Calculated properties

the reaction AlH3(N(CH3)3)* → AlH3* + N(CH3)3* on Al-terminated Al3Ti(110) precovered with 3.6 CH3CH(CH3)O per nm², 1.4 nm² cell
functional: harmonic transition-state theory on RPBE//rev-vdW-DF2
remark: the layer rearranges into a higher form than its reference, and a lower one may exist; the barrier may be far too high, as the top wasn't joined to the reactant; no saddle, as the path falls straight to the products; may be too fast, as any rise to the separated fragments isn't counted
log10 of the reaction probability per collision from the gas (300 °C, if the layer doesn't block it): -18.8

amorphous 3:1:1 indium-gallium-zinc oxide, O atom (bonded to 2 In and 1 Ga; 2.43 Å from the defect) at interstitial H (charge -1; as a hydroxyl; nearest metals Zn at 2.4 Å, In at 2.6 Å, Ga at 2.6 Å, In at 2.7 Å and In at 2.9 Å)
functional: LAK on r2SCAN geometries
remark: such values missed their lab check; a learned potential made the glass; metals trap two of the electrons, and in HSE06 such forms are almost never as stable as charge +1; includes a lasting rearrangement of the glass
quadrupole coupling C_Q of ¹⁷O: 4.64 MHz

c-BN, Mn on the B site, charge 0, spin 2, about D2d symmetry, nucleus: B with 4 N at 1.50 to 1.58 Å, 2.63 Å from the atom with the most spin, mean of 4 alike
functional: HSE06
remark: the ground state is unsure; in a test radical the isotropic part was over 25% off the all-electron value
principal ¹¹B hyperfine value (smallest in size): 1.00 MHz
principal ¹¹B hyperfine value (middle in size): 1.29 MHz
principal ¹¹B hyperfine value (largest in size): 4.92 MHz
core-polarization part of the isotropic ¹¹B hyperfine coupling: -0.05 MHz

gaseous TiCl3(NH2), name: amidotrichlorotitanium
functional: G0W0@ωB97X-D3(BJ)//ωB97X-D3(BJ)
remark: not checked against measurements
binding energy of occupied level 7 (counted from the highest, with levels of like energy grouped): 13.1 eV
binding energy of occupied level 8 (counted from the highest, with levels of like energy grouped): 13.5 eV
binding energy of occupied level 9 (counted from the highest, with levels of like energy grouped): 14.5 eV
binding energy of occupied level 10 (counted from the highest, with levels of like energy grouped): 17.6 eV
binding energy of occupied level 11 (counted from the highest, with levels of like energy grouped): 24.6 eV
binding energy of occupied level 12 (counted from the highest, with levels of like energy grouped): 27.1 eV

Ru(acac)2(CO)2* → Ru(acac)(CO)2* + acac* on Ru(10-15)/O (5.9 O per nm²), 1.69 nm² cell, acac: acetylacetonate
functional: optB88-vdW//rev-vdW-DF2
remark: the same calculation in rev-vdW-DF2 missed its lab check on clean surfaces' barriers; the layer rearranges into a higher form than its reference, and a lower one may exist; the search may have missed a lower arrangement of the layer; DFT didn't follow the whole path
activation barrier from the adsorbed reactant: 1.11 eV
energy of the transition state relative to the gas-phase reactant: -1.03 eV

α-cristobalite SiO2(101) with 4.9 single silanols per nm², reaction O-AlMe(OiPr)* + OH → O-Al(OH)(OiPr)* + Me (ligand's substitution by a radical; following O-H* + AlMe2(OiPr) → O-AlMe(OiPr)* + CH4; the grafted Al is bonded to one O and one OH of the surface), 1.63 nm² cell
functional: transition-state theory on RPBE//r2SCAN+rVV10
remark: not checked against measurements; a barrierless path may exist; an electron probably moves on adsorption; the saddle may be that of another motion; the surface has already gained unpaired spins
log10 of the rate constant of crossing the barrier in s⁻¹ (from the adsorbed state, 100 °C): 5.3
log10 of the rate constant of crossing the barrier in s⁻¹ (from the adsorbed state, 200 °C): 6.8
log10 of the rate constant of crossing the barrier in s⁻¹ (from the adsorbed state, 300 °C): 7.8
log10 of the rate constant of crossing the barrier in s⁻¹ (from the adsorbed state, 400 °C): 8.6

thermal ALD of Co on Co(0001) from Co(iPr-amd)2, then O3, doses: 10 Pa for 2 s then 100 Pa for 10 s, with 5 s purges, iPr-amd: N,N'-diisopropylacetamidinate
functional: a mean-field microkinetic model on rev-vdW-DF2 (worse than guessing on published processes)
remark: this model missed its lab check; the growth of metal is probably false, as such processes give oxides; may miss an oxide, with no Hubbard U; the precursor already loosens a ligand as it lands; the model has no sink for the precursor's carbon, so any that stays limits growth; saturation is unsure, as dense layers rebuild the surface; no growth of Co, with solid Co3O4 favoured; that may be false, as this functional puts deposition too far uphill
net Co growth per cycle (100 °C): 0.00 atoms/nm²
net Co growth per cycle (200 °C): 0.00 atoms/nm²
net Co growth per cycle (300 °C): 0.00 atoms/nm²

exchange reaction NbH2Cl3(g) + SiH4(g) → NbH3Cl2(g) + SiH3Cl(g)
functional: ωB97X-D3(BJ)
Nb-Cl distance (reacting bond in the first reactant): 2.30 Å
Nb-Cl Mayer bond order (reacting bond in the first reactant): 1.08
Hirshfeld charge on the Nb in the first reactant: 0.67 e
Si-H distance (reacting bond in the second reactant): 1.48 Å
Si-H Mayer bond order (reacting bond in the second reactant): 0.96
Hirshfeld charge on the Si in the second reactant: 0.29 e

IrCp(CO)2 adsorbed on Ir(111) precovered with 7.4 O per nm², surface cell area 1.61 nm²
functional: optB88-vdW//rev-vdW-DF2
remark: the same calculation in rev-vdW-DF2 missed its lab check on clean surfaces; an adsorbate's ring lies on the surface, and has nearly left its metal; it binds differently on the clean surface
change in adsorption energy from the clean surface (positive if weaker): 1.16 eV

cation–anion codoped Pca2₁ Hf0.5Zr0.5O2 (Al on 6.25% of cation sites, H on 3.12% of anion sites), fully relaxed, single Hf15Zr15Al2O62H2 SQS
functional: r2SCAN+rVV10
volume per cation site: 33.15 Å³
mean polar displacement of the anions from their fluorite sites: 0.244 Å

P21/c Hf0.75Zr0.25O2 with 6.25% of the cations replaced by Gd, charge-balanced by O vacancies at 1.56% site concentration, fully relaxed, single Hf23Zr7Gd2O63 SQS
functional: HSE06
remark: not checked against measurements
shortest edge of the pseudocubic cell: 5.170 Å
middle edge of the pseudocubic cell: 5.193 Å
longest edge of the pseudocubic cell: 5.335 Å

zircon-type HfSiO4, defect pair of La on the Hf site and an O monovacancy, most stable configuration of each charge state
functional: r2SCAN
remark: not checked against measurements
transition level above valence band (+1/-1): 2.83 eV
pressure coefficient of the transition level's height above the valence band (+1/-1): -3 meV/GPa
pressure coefficient of the transition level's depth below the conduction band (+1/-1): 28 meV/GPa